Simulation summary

According to r2SCAN+rVV10, the reaction GeH4(g) → GeH3* + H* (dissociative adsorption; GeH3 goes to the Si adatom and H to the Si rest atom) at an adatom and the nearest rest atom (bare Si and bare Si) on clean Si(111)-(2×2) with adatoms (surface cell area 1.54 nm²) (remark: this method missed its lab check on barriers) has an energy barrier measured from the adsorbed state of 0.80 eV, a transition state energy with respect to the isolated reactants of 0.53 eV, a reverse barrier of 2.48 eV and an overall reaction barrier, maximum energy rise from any state to a subsequent state of 0.80 eV.

At the rev-vdW-DF2//r2SCAN+rVV10 level, the reaction O-H* + HfCp2Cl2 → O-Hf(C5H5)Cl2* + CpH (HfCp2Cl2 = dichlorobis(cyclopentadienyl)hafnium) on a-SiO2 (4.1 OH/nm²) (1.45 nm² surface unit cell) (remark: r2SCAN+rVV10 missed its lab check on barriers; a higher saddle may lie on the way; one patch of a glass that a learned potential made; the adsorbed and transition states count from slightly different forms of the surface; the slab has a lower form) shows a reaction barrier from the adsorbed state of 1.43 eV.